With DFT-PBEsol, we obtain for the band of the O-H stretch of OH bonded to Si (one mode per cell) at the reacting site before the step Zn-O-H* + HfCl4 → Zn-O-HfCl3* + HCl (earlier: ZnMe2 binds at O-H and loses Me as CH4, then H2O replaces the grafted group's Me with OH, releasing CH4) on hydroxylated α-cristobalite SiO2(101) (single silanols, 4.9 OH/nm²) (1.6 nm² surface cell) (remark: not checked against measurements) an infrared intensity (per cell, field normal to the surface) of 3.3 km/mol.